Calculated properties

Task: estimate the GGA-PBEsol result for SnIn6 [C2/m] (+1.5% equibiaxial strain in (001), other strain components zero) (remark: doubtful).
Answer: strain energy 3.868 meV per atom

Task: estimate the PET-MAD-S 1.6 (machine-learned potential) result for ZnSiN2 [P3m1] (+2% isotropic strain within the (11-20) plane).
Answer: strain energy 9.974 meV per atom and mean in-plane stress σ_∥ (positive = tensile) 7.372 GPa

Q: What does PET-OMat-S (machine-learned potential) give for GeO2 [C2/c] (-0.8% biaxial strain in the (001) plane)?
A: The strain energy is 0.472 meV per atom and the mean in-plane stress σ_∥ (positive = tensile) is -0.582 GPa.

Q: What does MACE-MPA-0 (machine-learned potential) give for FeRb4SbCl12 [P4/mmm] (-3% isotropic strain within the (001) plane)?
A: The strain energy is 3.108 meV per atom and the mean in-plane stress σ_∥ (positive = tensile) is -0.453 GPa.

Q: What does PET-MAD-S 1.6 (machine-learned potential) give for Ga3In2As5 [R3m] (+1% isotropic strain within the (0001) plane)?
A: The strain energy is 1.796 meV per atom and the mean in-plane stress σ_∥ (positive = tensile) is 1.182 GPa.

Task: estimate the PET-MAD-S 1.6 (machine-learned potential) result for Ag3Sb [P-6m2] (+2% biaxial strain in the (0001) plane, other dimensions held).
Answer: strain energy 8.058 meV per atom and mean in-plane stress σ_∥ (positive = tensile) 3.068 GPa

Task: estimate the MEAM (force field) result for Ir (+0.75% isotropic strain within the (111) plane).
Answer: strain energy 3.948 meV per atom and mean in-plane stress σ_∥ (positive = tensile) 5.839 GPa

Q: What does GFN1-xTB (tight binding) give for BAs [P63/mmc] (+3% equibiaxial strain in (0001), other strain components zero)?
A: The strain energy is 47.51 meV per atom and the mean in-plane stress σ_∥ (positive = tensile) is 13.55 GPa.

Q: What does GGA-PBE give for In2GaAs2Sb [P-3m1] (-1.6% biaxial strain in the (0001) plane) (remark: doubtful)?
A: The strain energy is 2.480 meV per atom.

Task: estimate the DFT-LDA result for a sheet of Sn2ZrHfSe8 (+2.4% uniaxial strain along the shortest lattice vector).
Answer: strain energy 3.581 meV per atom and uniaxial stress as force per unit width (positive for tension) 1.228 N/m

Task: estimate the GGA-PBE result for Zr3HfO8 [I-42m] (+2.25% isotropic strain within the (001) plane).
Answer: strain energy 18.25 meV per atom and mean in-plane stress σ_∥ (positive = tensile) 11.15 GPa

Q: What does LAK give for ZnMgO2 [P3m1] (+2% equibiaxial strain in (0001), other strain components zero)?
A: The strain energy is 8.576 meV per atom and the mean in-plane stress σ_∥ (positive = tensile) is 5.742 GPa.

Q: What does rigid-ion Morse (force field) give for GeSi3O8 [C2] (-2.25% biaxial strain in the (001) plane, other dimensions held)?
A: The strain energy is 2.341 meV per atom and the mean in-plane stress σ_∥ (positive = tensile) is -1.211 GPa.

Q: What does r2SCAN+D3(BJ) give for tetradymite-type Sb2SeTe2 [R-3m] (+2.25% isotropic strain within the (0001) plane)?
A: The strain energy is 7.668 meV per atom and the mean in-plane stress σ_∥ (positive = tensile) is 1.776 GPa.

Task: estimate the PET-MAD-S 1.6+D3(BJ) (machine-learned potential) result for NbTaY2O8 [C222] (+2.4% uniaxial deformation along [001]).
Answer: strain energy 2.492 meV per atom and uniaxial stress (+ tensile, − compressive) 2.376 GPa

Task: estimate the MACE-MPA-0 (machine-learned potential) result for Ta2O5 [Cm] ([001]–[010] shear strain: +2.25%).
Answer: strain energy 1.029 meV per atom and tangential stress 1.115 GPa

Task: estimate the rigid-ion Morse (force field) result for TiSi2O6 [C222] (-2.4% isotropic strain within the (100) plane).
Answer: strain energy 9.602 meV per atom and mean in-plane stress σ_∥ (positive = tensile) -4.100 GPa

Q: What does GGA-PBEsol give for SnSi2O6 [C2] (+1.5% uniaxial deformation along [100])?
A: The strain energy is 0.375 meV per atom and the uniaxial stress (+ tensile, − compressive) is 0.601 GPa.

Task: estimate the PET-OMat-S+D3(BJ) (machine-learned potential) result for AlGa3Zn2O8 [R-3m] (+1.5% isotropic strain within the (0001) plane).
Answer: strain energy 5.317 meV per atom and mean in-plane stress σ_∥ (positive = tensile) 5.366 GPa

Q: What does PET-OMat-S (machine-learned potential) give for K2CdSe2O6 [R-3m] (+1% biaxial strain in the (0001) plane, other dimensions held)?
A: The strain energy is 1.338 meV per atom and the mean in-plane stress σ_∥ (positive = tensile) is 1.229 GPa.

Task: estimate the PET-OMat-S (machine-learned potential) result for cubic double perovskite MoNiSr2O6 ([001]–[110] shear strain: +3%).
Answer: strain energy -3.942 meV per atom and tangential stress 2.256 GPa

Q: What does GGA-PBEsol give for K2NiF4-type ZrSr2O4 ([110] axis strained by +1%, remaining dimensions unchanged)?
A: The strain energy is 0.872 meV per atom and the uniaxial stress (+ tensile, − compressive) is 2.031 GPa.

Task: estimate the SevenNet-l3i5 (machine-learned potential) result for CdSnO3 [C2/m] (+2% biaxial strain in the (010) plane, other dimensions held).
Answer: strain energy 7.933 meV per atom and mean in-plane stress σ_∥ (positive = tensile) 4.212 GPa

Q: What does PET-OMAD-S (machine-learned potential) give for PtPd2NiSi4 [Pm] (+1% uniaxial strain along [010])?
A: The strain energy is 0.381 meV per atom and the uniaxial stress (+ tensile, − compressive) is 0.875 GPa.